DFT results

lead telluride (P63/mmc), (11-20) biaxial strain, ε = +2.4%
functional: DFT (LDA)
E_strain: 6.998 meV/atom
mean biaxial stress (tension positive): 1.599 GPa

anatase titanium dioxide, under uniaxial strain of +0.8% in the [001] direction
functional: Buckingham (force field)
E_strain: 0.373 meV/atom
tension-positive uniaxial stress: 1.321 GPa

Ga2Ag3Ca (Cmmm), (001) biaxial strain, ε = +1%
functional: MACE-MPA-0 (machine-learned potential)
E_strain: 1.191 meV/atom
mean biaxial stress (tension positive): 0.924 GPa

ordered Cd0.5Mg0.5S0.5Te0.5 (Pmm2), (100) biaxial strain, ε = -0.75%
functional: PET-OMAD-S+D3(BJ) (machine-learned potential)
E_strain: 0.717 meV/atom
mean biaxial stress (tension positive): -0.549 GPa

Ga3AlN4 (R3m), +1.6% uniaxial strain along [11-20]
functional: DFT-PBEsol
E_strain: 2.469 meV/atom
tension-positive uniaxial stress: 4.402 GPa

ordered Sn0.25Si0.75 (P3m1), under uniaxial strain of -3% in the [0001] direction
functional: PET-OMat-S (machine-learned potential)
E_strain: 9.895 meV/atom
tension-positive uniaxial stress: -4.488 GPa

Si3Ge2Sn (I-4m2), +2.4% uniaxial deformation along [001], cell otherwise fixed
functional: OFR2
E_strain: 3.629 meV/atom
tension-positive uniaxial stress: 2.706 GPa

HgAg2GeS4 (I-42m), (001) biaxial strain, ε = -3%
functional: PET-OMAD-S (machine-learned potential)
E_strain: 6.749 meV/atom
mean biaxial stress (tension positive): -1.643 GPa

PdPtTa2 (Cmmm), (001) biaxial strain, ε = +1.5%
functional: DFT-PBEsol
remark: doubtful
E_strain: 11.11 meV/atom

tetragonal zircon bismuth vanadate (I41/amd), under uniaxial strain of +1.5% in the [001] direction
functional: DFT-PBEsol
E_strain: 2.016 meV/atom
tension-positive uniaxial stress: 3.087 GPa

InAl2NAs2 (P3m1), -1% biaxial strain in the (0001) plane
functional: PET-OMat-S (machine-learned potential)
E_strain: 2.226 meV/atom
mean biaxial stress (tension positive): -1.725 GPa

HfBa2S4 (I4/mmm), (001) biaxial strain, ε = -2.25%
functional: DFT (LDA)
E_strain: 14.27 meV/atom
mean biaxial stress (tension positive): -4.077 GPa

Hg2AgBSe4 (I-4), +1.6% equibiaxial strain in (001), other strain components zero
functional: DFT-PBEsol
E_strain: 4.863 meV/atom
mean biaxial stress (tension positive): 1.996 GPa

CrV4 (R-3m), [11-20], [0001] shear strain component = +0.75%
functional: MACE-MPA-0 (machine-learned potential)
E_strain: 0.181 meV/atom
shear stress component: 0.602 GPa

orthorhombic lanthanum gallate, [001], [010] shear strain component = +3%
functional: r2SCAN+D4
E_strain: 3.503 meV/atom
shear stress component: 3.186 GPa

Si (C2/m), +1% uniaxial strain along [100]
functional: DFT-PBEsol
E_strain: 0.724 meV/atom
tension-positive uniaxial stress: 1.159 GPa

β-germanium nitride, (10-10) biaxial strain, ε = -3%
functional: DFT-PBEsol
E_strain: 24.75 meV/atom
mean biaxial stress (tension positive): -10.96 GPa

rhombohedral perovskite AlBiO3, (11-20) biaxial strain, ε = +0.8%
functional: DFT-PBEsol
E_strain: 1.166 meV/atom
mean biaxial stress (tension positive): 2.089 GPa

InPt5 (P-62m), +1.6% equibiaxial strain in (0001), other strain components zero
functional: PET-OMat-S (machine-learned potential)
E_strain: 11.04 meV/atom
mean biaxial stress (tension positive): 6.428 GPa

2H-silver aluminate, [11-20], [0001] shear strain component = +2.25%
functional: DFT-PBEsol
E_strain: 0.354 meV/atom
shear stress component: 0.444 GPa

wurtzite BP (P63mc), +0.8% uniaxial strain along [0001]
functional: GFN1-xTB (tight binding)
E_strain: 0.966 meV/atom
tension-positive uniaxial stress: 3.203 GPa

zinc oxide (R3m), under uniaxial strain of +3% in the [0001] direction
functional: Tersoff (force field)
E_strain: 5.027 meV/atom
tension-positive uniaxial stress: 4.703 GPa

CsCl-type cobalt monosilicide (Pm-3m), [001], [110] shear strain component = +6.75%
functional: PET-OMat-S (machine-learned potential)
E_strain: 12.75 meV/atom
shear stress component: 5.781 GPa

ordered Ga0.2Al0.8N (I4/m), under uniaxial strain of +1.5% in the [001] direction
functional: DFT-PBEsol
E_strain: 1.813 meV/atom
tension-positive uniaxial stress: 4.545 GPa